Simulation summary

Ga3PAsSb [P3m1] was studied in DFT (PBEsol), where its computed ε(lowest unoccupied) − ε(highest occupied) equals 0.000 eV.
Within DFT (PBEsol), Bi substituting for Sn in Pb2SnSSe2 [P-3m1] (1 in 4) is found to have a computed ε(lowest unoccupied) − ε(highest occupied) of 0.000 eV.